- orthorhombic HfAlGe (space group Cmcm, #63): DFT-r2SCAN density of states within about 0.2 eV of the Fermi level 0.404 states/eV per atom
- rhombohedral NbVRu3Si2 (space group R3m, #160): AM05 density of states within about 0.2 eV of the Fermi level 0.127 states/eV per atom
- orthorhombic CoPd5 (space group Amm2, #38): DFT-HSE06 density of states within about 0.2 eV of the Fermi level 0.459 states/eV per atom, spin polarisation near the Fermi level -56.03 %, largest spin moment on one atom 2.531 μB
- cubic MoMn2Ga (space group Fm-3m, #225): r2SCAN+rVV10 (remark: doubtful) density of states within about 0.2 eV of the Fermi level 0.456 states/eV per atom, mean Fermi velocity 3.617 10⁵ m/s, spin polarisation near the Fermi level -24.09 %, largest spin moment on one atom 3.451 μB
- tetragonal Sr4Au3Sb (space group I4/mmm, #139), ε_biax = +2% in the (001) plane: DFT-r2SCAN density of states within about 0.2 eV of the Fermi level 0.524 states/eV per atom, energy relative to the unstrained cell 5.561 meV/atom, mean in-plane stress, positive in tension 1.479 GPa
- tetragonal Li3RhO4 (space group I4/mmm, #139): AM05 density of states within about 0.2 eV of the Fermi level 0.594 states/eV per atom, spin polarisation near the Fermi level 72.20 %, largest spin moment on one atom 0.916 μB
- tetragonal Hf2PdAs4 (space group P-4m2, #115), +2.25% shear, axes [110] and [001]: DFT-HSE06 density of states within about 0.2 eV of the Fermi level 0.255 states/eV per atom
- monoclinic MnAu6Li (space group C2/m, #12), cell parameters taken from MnAu6Zn: WC density of states within about 0.2 eV of the Fermi level 0.353 states/eV per atom, spin polarisation near the Fermi level -24.83 %, largest spin moment on one atom 3.941 μB